Computed values

We ran DFT (PBEsol) on AlIn3P3Sb (Pm) (-2.4% uniaxial strain along [100]) (remark: without LO-TO splitting) and found that its maximum zone-center phonon frequency (no LO-TO splitting) is 418 1/cm.
We ran r2SCAN meta-GGA on KRhTe2 (R-3m) (remark: without LO-TO splitting) and found that its maximum zone-center phonon frequency (no LO-TO splitting) is 194 1/cm.